Calculated properties

| Crystal | Symmetry | Method | Remark | net magnetic moment μ [Bohr magnetons per atom] |
|---|---|---|---|---|
| Zr$_{2}$Au$_{3}$Al$_{4}$ | Cmce | r2SCAN | - | 0.00 |
| InOCl | Pmmn | rev-vdW-DF2 | - | 0.00 |
| KNb4O4N | P4/mmm | r2SCAN | the magnetic order is undecided | 0.02 |
| CsAuSn$_{15}$Te$_{15}$ | P1 | r2SCAN | - | 0.00 |
| Ca12Bi8Sc11NbS16 | P-3m1 | r²SCAN+rVV10 | the magnetic order is undecided | 0.04 |
| ordered KMo$_{3}$Se$_{1.5}$S$_{1.5}$ | P$\bar{3}$ | PBEsol | - | 0.00 |
| Li2CN2 | I4/mmm | r2SCAN | - | 0.00 |
| W$_{2}$Co | P4$_{2}$/mnm | r2SCAN | - | 0.54 |
| Rb2BaSn2O6 | I4/mmm | r2SCAN | - | 0.00 |
| La2MgIrO6 | P21/c | r2SCAN | - | 0.00 |
| LiCuCdSiSe4 | I-4 | r²SCAN+rVV10 | - | 0.00 |
| YAlSi$_{2}$ | P$\bar{3}$m1 | r2SCAN | - | 0.00 |
| CoIr$_{2}$ | P6$_{3}$/mmc | LDA | - | 0.00 |
| CaTmAu$_{2}$ | Fm$\bar{3}$m | r2SCAN | 4f moments left out | 0.00 |
| Ta$_{5}$Ni$_{6}$Sn$_{6}$ | Cm | r2SCAN | - | 0.00 |
| Bi$_{16}$Se$_{3}$ | R$\bar{3}$m | optB88-vdW | - | 0.00 |
| LiMg$_{7}$AlV$_{6}$O$_{15}$ | P1 | r²SCAN+U | - | 0.00 |
| NaCa$_{2}$LaFe$_{2}$O$_{6}$(TeO$_{3}$) | P2$_{1}$ | r2SCAN | - | 0.00 |
| ordered Hg$_{0.5}$Cd$_{0.5}$In$_{3}$Ge$_{3}$SbO$_{14}$ | C2/m | r2SCAN | - | 0.00 |
| KLi$_{5}$Nb$_{6}$O$_{12}$ | P$\bar{3}$m1 | r2SCAN | - | 0.00 |
| Cs$_{3}$ErAs$_{2}$ | Pccm | r2SCAN | 4f moments left out | 0.00 |
| Li$_{5}$AuO$_{4}$ | I$\bar{4}$ | r2SCAN | - | 0.00 |
| Ra$_{3}$Hf$_{8}$N$_{12}$ | P$\bar{3}$m1 | r2SCAN | - | 0.00 |
| Ca$_{7}$Ag$_{16}$CdTe$_{16}$ | P$\bar{3}$m1 | HSEsol | - | 0.00 |
| Sc$_{3}$Ti$_{2}$Ge$_{3}$ | Pnma | r2SCAN | - | 0.33 |
| calcium metaborate(I) | - | r²SCAN+rVV10 | - | 0.00 |
| RbOs(PO$_{4}$)$_{2}$ | C2/m | r2SCAN | - | 0.00 |
| YThCo10 | Cmmm | r2SCAN | - | 1.26 |
| RuOsSi$_{4}$ | Cmce | r2SCAN | - | 0.00 |
| Cs3Bi7O9Te3 | P63cm | r2SCAN | - | 0.00 |
| TlSnNb2S4 | P-3m1 | r²SCAN+rVV10 | the magnetic order is undecided | 0.03 |
| Cs$_{2}$Mg$_{2}$SiSe | Pmma | r²SCAN+rVV10 | - | 0.00 |